Relaxed structures from a DFT study of the ligand transfer F* + SiHCl(CH3)2 → H* + SiFCl(CH3)2, which hands H to a top Hf atom (originally bonded to 6 F) on HfF4(100)

They can include metastable forms and reference structures, such as a clean host or a free molecule. Learned potentials proposed many of the starting structures, and made any amorphous part.

A slab (C2ClF128H7Hf32Si), relaxed in r2SCAN+rVV10 with the first 54 atoms held:
171
Lattice="12.5099 0 0 -3.1301 12.1119 0 0 0 30" pbc="T T F"
F 6.862 3.337 6
F -0.847 4.198 6.009
F -0.958 9.393 6
F 3.844 10.254 6.009
F 12.185 1.041 6.611
F 3.534 3.062 6.595
F 4.365 7.097 6.611
F 8.224 9.118 6.595
F 9.27 5.714 6.898
F 1.45 11.769 6.898
F 7.005 0.626 7.086
F -0.815 6.682 7.086
F 9.272 3.13 7.294
F 1.452 9.186 7.294
Hf 7.364 2.529 7.61
Hf 10.753 4.718 7.566
Hf -0.456 8.585 7.61
Hf 2.933 10.774 7.566
F 1.586 2.205 8.095
F 6.276 8.261 8.095
F 4.196 5.037 8.199
F 8.885 11.093 8.199
F 5.468 2.561 8.308
F 10.158 8.617 8.308
F 11.482 2.902 8.389
F 3.661 8.958 8.389
Hf -0.117 1.059 8.47
Hf 3.429 3.119 8.461
Hf 4.573 7.115 8.47
Hf 8.118 9.175 8.461
F 7.421 4.031 8.985
F -0.319 5.206 9.028
F -0.399 10.087 8.985
F 4.371 11.262 9.028
F 1.973 4.347 9.243
F 6.662 10.404 9.243
F 10.512 0.708 9.254
F 3.602 1.217 9.28
F 8.157 1.512 9.276
F 6.129 6.044 9.302
F 2.691 6.764 9.254
F 8.292 7.274 9.28
F 0.337 7.568 9.277
F -1.691 12.1 9.302
F 9.638 5.04 9.384
F 1.818 11.096 9.384
F 0.243 1.979 10.409
F 4.248 3.604 10.396
Hf 7.881 5.522 10.368
Hf 1.084 5.927 10.354
F 4.932 8.034 10.409
F 8.938 9.661 10.396
Hf 0.06 11.578 10.368
Hf 5.774 11.983 10.354
F 7.158 0.314 11.416
F 6.287 4.6 11.415
F 2.78 5.399 11.415
F -0.67 6.361 11.403
F -1.536 10.657 11.411
F 7.467 11.456 11.414
F 4.666 0.4 11.496
F 2.289 0.924 11.517
F 9.434 1.51 11.524
F 8.667 3.911 11.46
F 0.609 4.204 11.451
F 9.35 6.441 11.509
F 6.978 6.979 11.523
F 1.619 7.563 11.522
F 0.839 9.971 11.462
F 5.299 10.259 11.453
F 0.002 0.39 12.343
Hf 0.915 2.274 12.334
Hf 4.386 4.43 12.314
F 4.691 6.449 12.346
Hf 5.603 8.327 12.334
Hf 9.074 10.484 12.31
F 2.786 3.084 12.365
F 7.47 9.141 12.371
F 5.17 2.576 12.742
F 11.423 2.569 12.718
F 3.603 8.631 12.705
F 9.856 8.626 12.728
Hf 5.955 0.712 13.109
F 7.553 2.066 13.121
Hf 9.43 2.87 13.129
F 10.347 4.753 13.084
Hf 10.659 6.768 13.107
F -0.266 8.127 13.075
Hf 1.612 8.926 13.128
F 2.508 10.812 13.058
F 0.898 3.621 13.93
F 5.694 4.777 13.929
F -0.197 5.791 13.927
F 5.575 9.669 13.935
F -2.123 10.814 13.917
F 4.46 11.824 13.939
F 4.01 0.516 13.976
F 9.732 0.976 14.026
F 1.609 1.222 14.024
F 8.092 4.212 13.987
F 3.176 4.913 13.973
F 8.724 6.597 14.005
F 1.922 7.054 14.042
F 6.289 7.275 14.047
F 0.263 10.23 14.027
F 7.862 10.972 13.972
F 6.062 1.419 15.044
F -1.707 7.504 15.029
F 2.37 9.282 15.039
F 10.162 3.19 15.057
Hf 1.437 5.271 15.084
Hf 7.168 5.694 15.092
Hf 6.106 11.323 15.068
Hf -0.671 11.742 15.082
F 2.295 3.657 16.047
F 7.019 9.715 16.013
F 8.303 0.779 16.14
F 6.776 3.88 16.138
F -0.183 4.427 16.143
F -2.458 12.098 16.122
F 8.91 5.2 16.201
F 5.429 5.943 16.237
F 0.511 6.823 16.179
F -1.089 9.994 16.195
F 4.535 10.467 16.194
F 1.09 11.283 16.193
F 2.816 1.166 16.402
F 2.809 6.049 16.443
F 7.526 7.212 16.421
F 7.44 12.102 16.469
Hf 6.865 2.007 16.971
Hf 10.461 4.109 16.986
Hf -0.941 8.069 16.968
F 9.556 8.476 17.011
Hf 2.631 10.169 16.987
F 11.506 2.276 17.141
F 4.86 2.44 17.056
F 3.557 8.302 17.136
F 8.79 2.889 17.289
F 10.883 6.127 17.34
F 0.94 8.98 17.258
F 6.2 0.078 17.364
Hf 12.023 0.438 17.829
Hf 7.643 8.823 17.831
Hf 2.885 2.671 17.859
Hf 4.235 6.512 17.862
F 3.935 4.486 18.115
F 5.815 7.78 18.127
F 8.972 10.562 18.122
F 1.276 1.206 18.359
F 1.474 3.766 18.538
F 6.536 10.203 18.564
F 6.799 2.271 18.838
F -1.021 8.264 18.831
F 10.546 4.042 18.858
F 2.712 10.105 18.857
H 5.736 5.656 19.138
F 8.278 7.878 19.339
F 3.637 1.913 19.415
F 3.24 6.771 19.432
F 11.136 0.717 19.455
H 7.982 3.971 20.126
H 8.503 5.676 20.197
C 7.856 4.923 20.645
Si 6.091 5.444 20.628
H 4.987 3.271 20.818
H 3.85 4.591 21.169
C 4.875 4.242 21.302
Cl 5.836 7.295 21.458
H 8.173 4.784 21.682
H 5.054 4.116 22.372

A slab (C2ClF128H7Hf32Si), relaxed in r2SCAN+rVV10 with the first 54 atoms held:
171
Lattice="12.5099 0 0 -3.1301 12.1119 0 0 0 30" pbc="T T F"
F 6.862 3.337 6
F -0.847 4.198 6.009
F -0.958 9.393 6
F 3.844 10.254 6.009
F 12.185 1.041 6.611
F 3.534 3.062 6.595
F 4.365 7.097 6.611
F 8.224 9.118 6.595
F 9.27 5.714 6.898
F 1.45 11.769 6.898
F 7.005 0.626 7.086
F -0.815 6.682 7.086
F 9.272 3.13 7.294
F 1.452 9.186 7.294
Hf 7.364 2.529 7.61
Hf 10.753 4.718 7.566
Hf -0.456 8.585 7.61
Hf 2.933 10.774 7.566
F 1.586 2.205 8.095
F 6.276 8.261 8.095
F 4.196 5.037 8.199
F 8.885 11.093 8.199
F 5.468 2.561 8.308
F 10.158 8.617 8.308
F 11.482 2.902 8.389
F 3.661 8.958 8.389
Hf -0.117 1.059 8.47
Hf 3.429 3.119 8.461
Hf 4.573 7.115 8.47
Hf 8.118 9.175 8.461
F 7.421 4.031 8.985
F -0.319 5.206 9.028
F -0.399 10.087 8.985
F 4.371 11.262 9.028
F 1.973 4.347 9.243
F 6.662 10.404 9.243
F 10.512 0.708 9.254
F 3.602 1.217 9.28
F 8.157 1.512 9.276
F 6.129 6.044 9.302
F 2.691 6.764 9.254
F 8.292 7.274 9.28
F 0.337 7.568 9.277
F -1.691 12.1 9.302
F 9.638 5.04 9.384
F 1.818 11.096 9.384
F 0.243 1.979 10.409
F 4.248 3.604 10.396
Hf 7.881 5.522 10.368
Hf 1.084 5.927 10.354
F 4.932 8.034 10.409
F 8.938 9.661 10.396
Hf 0.06 11.578 10.368
Hf 5.774 11.983 10.354
F 7.159 0.311 11.419
F 6.288 4.6 11.417
F 2.781 5.401 11.415
F -0.67 6.363 11.403
F -1.535 10.657 11.411
F 7.468 11.456 11.412
F 4.665 0.4 11.498
F 2.289 0.925 11.516
F 9.435 1.511 11.522
F 8.668 3.913 11.462
F 0.609 4.204 11.451
F 9.351 6.441 11.509
F 6.979 6.979 11.524
F 1.618 7.562 11.522
F 0.838 9.97 11.462
F 5.301 10.258 11.451
F 0.003 0.39 12.342
Hf 0.916 2.274 12.333
Hf 4.387 4.43 12.315
F 4.693 6.449 12.349
Hf 5.604 8.326 12.335
Hf 9.073 10.484 12.308
F 2.786 3.086 12.365
F 7.471 9.139 12.372
F 5.169 2.577 12.743
F 11.423 2.57 12.718
F 3.603 8.63 12.702
F 9.857 8.626 12.73
Hf 5.954 0.714 13.113
F 7.552 2.066 13.116
Hf 9.429 2.87 13.129
F 10.344 4.755 13.088
Hf 10.658 6.769 13.108
F -0.267 8.127 13.082
Hf 1.613 8.926 13.126
F 2.508 10.812 13.057
F 0.9 3.618 13.929
F 5.694 4.777 13.937
F -0.192 5.792 13.916
F 5.571 9.672 13.929
F -2.123 10.811 13.915
F 4.453 11.827 13.948
F 4.014 0.513 13.982
F 9.726 0.975 14.021
F 1.612 1.219 14.022
F 8.088 4.209 13.991
F 3.177 4.915 13.973
F 8.718 6.598 14.002
F 1.925 7.055 14.042
F 0.264 10.229 14.025
F 7.861 10.978 13.963
F 6.288 7.276 14.054
F 6.063 1.434 15.045
F -1.716 7.492 15.036
F 2.375 9.282 15.038
F 10.158 3.188 15.054
Hf 1.436 5.271 15.079
Hf 7.173 5.694 15.098
Hf 6.107 11.322 15.065
Hf -0.671 11.737 15.081
F 2.299 3.662 16.045
F 7.035 9.709 15.985
F 8.308 0.78 16.144
F -0.187 4.431 16.127
F -2.451 12.091 16.121
F 6.782 3.889 16.158
F 8.92 5.205 16.195
F 5.428 5.948 16.247
F 0.504 6.82 16.173
F -1.097 9.978 16.191
F 4.54 10.46 16.19
F 1.076 11.272 16.199
F 2.823 1.168 16.396
F 2.798 6.059 16.446
F 7.523 7.209 16.439
F 7.443 12.098 16.455
Hf 6.874 2.007 16.978
Hf 10.469 4.103 16.986
Hf -0.941 8.06 16.976
Hf 2.632 10.168 16.98
F 11.524 2.263 17.081
F 4.868 2.452 17.087
F 3.572 8.305 17.144
F 9.555 8.455 17.05
F 6.192 0.071 17.335
F 8.802 2.894 17.3
F 0.948 8.971 17.253
F 10.886 6.12 17.358
Hf 12.019 0.448 17.817
Hf 7.631 8.837 17.823
Hf 2.874 2.666 17.857
Hf 4.232 6.509 17.859
F 3.894 4.495 18.125
F 8.95 10.571 18.104
F 5.827 7.76 18.169
F 1.282 1.189 18.357
F 1.444 3.747 18.517
F 6.485 10.228 18.485
F 6.826 2.176 18.849
F 10.681 3.982 18.843
F -0.993 8.258 18.84
F 2.714 10.106 18.853
H 5.68 5.62 19.109
F 11.126 0.733 19.437
F 3.614 1.936 19.433
F 8.24 8.075 19.439
F 3.329 6.802 19.486
Cl 8.12 4.943 20.203
Si 6.16 5.413 20.552
H 5.387 3.079 20.655
H 6.504 7.814 21.012
C 5.227 3.986 21.236
H 4.157 4.205 21.261
C 5.965 6.992 21.478
H 4.908 7.251 21.56
H 5.56 3.804 22.26
H 6.365 6.855 22.486

A slab (C2ClF128H7Hf32Si), relaxed in r2SCAN+rVV10 with the first 54 atoms held:
171
Lattice="12.5099 0 0 -3.1301 12.1119 0 0 0 30" pbc="T T F"
F 6.862 3.337 6
F -0.847 4.198 6.009
F -0.958 9.393 6
F 3.844 10.254 6.009
F 12.185 1.041 6.611
F 3.534 3.062 6.595
F 4.365 7.097 6.611
F 8.224 9.118 6.595
F 9.27 5.714 6.898
F 1.45 11.769 6.898
F 7.005 0.626 7.086
F -0.815 6.682 7.086
F 9.272 3.13 7.294
F 1.452 9.186 7.294
Hf 7.364 2.529 7.61
Hf 10.753 4.718 7.566
Hf -0.456 8.585 7.61
Hf 2.933 10.774 7.566
F 1.586 2.205 8.095
F 6.276 8.261 8.095
F 4.196 5.037 8.199
F 8.885 11.093 8.199
F 5.468 2.561 8.308
F 10.158 8.617 8.308
F 11.482 2.902 8.389
F 3.661 8.958 8.389
Hf -0.117 1.059 8.47
Hf 3.429 3.119 8.461
Hf 4.573 7.115 8.47
Hf 8.118 9.175 8.461
F 7.421 4.031 8.985
F -0.319 5.206 9.028
F -0.399 10.087 8.985
F 4.371 11.262 9.028
F 1.973 4.347 9.243
F 6.662 10.404 9.243
F 10.512 0.708 9.254
F 3.602 1.217 9.28
F 8.157 1.512 9.276
F 6.129 6.044 9.302
F 2.691 6.764 9.254
F 8.292 7.274 9.28
F 0.337 7.568 9.277
F -1.691 12.1 9.302
F 9.638 5.04 9.384
F 1.818 11.096 9.384
F 0.243 1.979 10.409
F 4.248 3.604 10.396
Hf 7.881 5.522 10.368
Hf 1.084 5.927 10.354
F 4.932 8.034 10.409
F 8.938 9.661 10.396
Hf 0.06 11.578 10.368
Hf 5.774 11.983 10.354
F 7.154 0.317 11.409
F 6.287 4.601 11.417
F 2.78 5.401 11.413
F -0.666 6.358 11.412
F -1.535 10.653 11.411
F 7.469 11.457 11.415
F 4.664 0.399 11.497
F 2.287 0.919 11.52
F 9.431 1.509 11.526
F 8.663 3.912 11.462
F 0.611 4.203 11.451
F 9.35 6.444 11.511
F 6.978 6.98 11.522
F 1.621 7.568 11.513
F 0.84 9.972 11.461
F 5.299 10.26 11.453
F 0.003 0.39 12.346
Hf 0.915 2.272 12.334
Hf 4.385 4.428 12.313
F 4.691 6.448 12.347
Hf 5.604 8.326 12.335
Hf 9.077 10.483 12.309
F 2.785 3.08 12.358
F 7.472 9.141 12.368
F 5.169 2.575 12.744
F 11.422 2.572 12.71
F 3.605 8.632 12.705
F 9.853 8.627 12.737
Hf 5.958 0.712 13.108
F 7.553 2.069 13.121
Hf 9.43 2.875 13.13
F 10.342 4.754 13.076
Hf 10.654 6.769 13.117
F -0.269 8.125 13.075
Hf 1.61 8.923 13.12
F 2.509 10.813 13.063
F 0.893 3.617 13.928
F 5.689 4.773 13.935
F -0.215 5.788 13.947
F 5.586 9.667 13.935
F -2.12 10.815 13.922
F 4.481 11.828 13.913
F 4.008 0.516 13.976
F 9.746 0.987 14.026
F 1.609 1.22 14.032
F 8.09 4.206 14.006
F 3.171 4.903 13.962
F 8.725 6.588 14.014
F 1.91 7.044 14.023
F 6.29 7.27 14.046
F 0.261 10.228 14.022
F 7.871 10.974 13.97
F 6.064 1.403 15.046
F -1.71 7.518 15.042
F 2.365 9.275 15.027
F 10.178 3.202 15.054
Hf 1.437 5.264 15.081
Hf 7.153 5.69 15.105
Hf 6.117 11.331 15.058
Hf -0.662 11.739 15.084
F 2.3 3.65 16.046
F 7.028 9.73 16.02
F 8.308 0.78 16.128
F -2.447 12.085 16.139
F 6.762 3.88 16.157
F -0.175 4.422 16.153
F 8.901 5.205 16.216
F 0.525 6.821 16.182
F -1.08 9.983 16.206
F 4.544 10.487 16.162
F 1.1 11.271 16.187
F 5.421 5.961 16.254
F 2.825 1.156 16.416
F 2.836 6.05 16.383
F 7.539 7.228 16.407
F 10.575 0.005 16.468
Hf 6.876 1.997 16.98
Hf 10.46 4.114 16.988
Hf -0.917 8.063 16.98
F 3.647 8.315 17.021
Hf 2.656 10.153 16.964
F 4.87 2.417 17.086
F 9.573 8.45 17.086
F 11.507 2.28 17.162
F 8.799 2.884 17.268
F 10.896 6.128 17.342
F 0.971 8.975 17.262
F 6.207 0.057 17.363
Hf 12.029 0.443 17.828
Hf 7.635 8.81 17.829
Hf 2.895 2.676 17.865
Hf 4.18 6.528 17.874
F 3.966 4.503 18.076
F 5.828 7.72 18.117
F 8.935 10.561 18.113
F 1.282 1.219 18.366
F 1.495 3.793 18.529
F 6.487 10.165 18.559
F 6.852 2.207 18.845
F -0.967 8.254 18.847
F 2.809 10.04 18.834
F 10.534 4.048 18.86
F 2.771 6.902 19.076
F 8.195 7.949 19.422
F 11.17 0.673 19.479
F 3.629 1.997 19.463
Cl 5.373 5.802 20.21
H 4.802 8.616 20.33
Si 5.008 7.592 21.374
H 2.648 7.011 21.679
H 7.422 7.862 21.702
C 3.478 7.248 22.344
C 6.548 7.859 22.352
H 3.21 8.14 22.917
H 6.492 8.831 22.85
H 3.622 6.423 23.043
H 6.674 7.09 23.115

A slab (F127HHf32), relaxed in r2SCAN+rVV10 with the first 54 atoms held:
160
Lattice="12.5099 0 0 -3.1301 12.1119 0 0 0 30" pbc="T T F"
F 6.862 3.337 6
F -0.847 4.198 6.009
F -0.958 9.393 6
F 3.844 10.254 6.009
F 12.185 1.041 6.611
F 3.534 3.062 6.595
F 4.365 7.097 6.611
F 8.224 9.118 6.595
F 9.27 5.714 6.898
F 1.45 11.769 6.898
F 7.005 0.626 7.086
F -0.815 6.682 7.086
F 9.272 3.13 7.294
F 1.452 9.186 7.294
Hf 7.364 2.529 7.61
Hf 10.753 4.718 7.566
Hf -0.456 8.585 7.61
Hf 2.933 10.774 7.566
F 1.586 2.205 8.095
F 6.276 8.261 8.095
F 4.196 5.037 8.199
F 8.885 11.093 8.199
F 5.468 2.561 8.308
F 10.158 8.617 8.308
F 11.482 2.902 8.389
F 3.661 8.958 8.389
Hf -0.117 1.059 8.47
Hf 3.429 3.119 8.461
Hf 4.573 7.115 8.47
Hf 8.118 9.175 8.461
F 7.421 4.031 8.985
F -0.319 5.206 9.028
F -0.399 10.087 8.985
F 4.371 11.262 9.028
F 1.973 4.347 9.243
F 6.662 10.404 9.243
F 10.512 0.708 9.254
F 3.602 1.217 9.28
F 8.157 1.512 9.276
F 6.129 6.044 9.302
F 2.691 6.764 9.254
F 8.292 7.274 9.28
F 0.337 7.568 9.277
F -1.691 12.1 9.302
F 9.638 5.04 9.384
F 1.818 11.096 9.384
F 0.243 1.979 10.409
F 4.248 3.604 10.396
Hf 7.881 5.522 10.368
Hf 1.084 5.927 10.354
F 4.932 8.034 10.409
F 8.938 9.661 10.396
Hf 0.06 11.578 10.368
Hf 5.774 11.983 10.354
F 7.153 0.31 11.406
F 6.284 4.601 11.412
F 2.779 5.4 11.415
F -0.665 6.363 11.411
F -1.533 10.657 11.41
F 7.471 11.457 11.41
F 4.665 0.393 11.5
F 2.291 0.925 11.52
F 9.437 1.51 11.521
F 8.659 3.915 11.465
F 0.612 4.203 11.455
F 9.353 6.448 11.503
F 6.979 6.98 11.52
F 1.618 7.565 11.523
F 0.839 9.972 11.473
F 5.301 10.26 11.454
F 0.006 0.391 12.341
Hf 0.916 2.271 12.335
Hf 4.384 4.428 12.311
F 4.691 6.447 12.346
Hf 5.605 8.329 12.334
Hf 9.076 10.484 12.309
F 2.783 3.085 12.37
F 7.475 9.141 12.369
F 5.164 2.572 12.736
F 11.426 2.575 12.709
F 3.605 8.631 12.708
F 9.859 8.628 12.731
Hf 5.96 0.711 13.107
F 7.552 2.069 13.098
Hf 9.433 2.87 13.128
F 10.334 4.756 13.07
Hf 10.652 6.769 13.113
F -0.265 8.119 13.097
Hf 1.614 8.922 13.134
F 2.508 10.81 13.077
F 0.9 3.611 13.942
F 5.702 4.763 13.921
F -0.215 5.775 13.935
F 5.589 9.667 13.936
F -2.115 10.815 13.92
F 4.48 11.832 13.913
F 4.008 0.512 13.983
F 9.739 0.996 14.028
F 1.6 1.215 14.038
F 8.091 4.183 14.022
F 3.18 4.914 13.978
F 8.707 6.579 13.989
F 1.918 7.039 14.035
F 6.293 7.273 14.033
F 0.272 10.22 14.047
F 7.87 10.99 13.956
F 6.067 1.43 15.033
F 10.196 3.213 15.046
F -1.749 7.502 15.04
F 2.392 9.258 15.047
Hf 1.428 5.264 15.081
Hf 7.156 5.687 15.083
Hf 6.122 11.33 15.067
Hf -0.666 11.739 15.092
F 7.051 9.782 16.029
F 8.293 0.778 16.13
F 2.337 3.685 16.062
F 0.483 6.827 16.146
F 6.742 3.918 16.18
F -0.162 4.424 16.168
F 8.898 5.224 16.206
F 5.387 6.002 16.171
F -1.084 9.976 16.205
F 4.531 10.488 16.158
F 1.088 11.275 16.204
F -2.444 12.051 16.169
F 2.81 1.168 16.412
F 7.502 7.241 16.399
F 10.566 0.063 16.455
F 2.759 6.087 16.471
Hf 6.872 2.012 16.969
Hf 10.457 4.118 16.983
Hf -0.939 8.065 16.983
Hf 2.649 10.174 16.977
F 4.86 2.433 17.056
F 3.723 8.339 17.142
F 9.553 8.464 17.124
F 11.513 2.291 17.153
F 8.791 2.896 17.239
F 0.985 8.95 17.232
F 10.885 6.128 17.345
F 6.195 0.075 17.351
Hf 12.011 0.451 17.832
Hf 4.209 6.508 17.839
Hf 2.918 2.678 17.879
Hf 7.588 8.713 17.882
F 8.726 10.566 18.139
F 4.086 4.514 18.152
F 1.259 1.275 18.35
F 5.998 7.284 18.381
F 1.586 3.869 18.547
F 6.228 9.871 18.526
F 6.839 2.224 18.829
F -0.927 8.244 18.845
F 2.73 10.078 18.843
F 10.52 4.039 18.85
F 3.646 1.928 19.438
H 8.332 8.099 19.43
F 11.142 0.746 19.461
F 3.324 6.806 19.458
